[r2SCAN+rVV10] CuTh₂Te₆ [Pm]: G = 27 GPa, elastic modulus = 70 GPa
[DFT-PBE] K2NaYF6 [Fm-3m]: bulk modulus K = 34 GPa
[DFT-PBE] CaCl2-type CaBr2 [Pnnm]: magnetic moment = 0.00 μ_B/atom
[DFT-PBE] V₂Fe₄BeSi [P4/mmm]: calculated band gap = 0.00 eV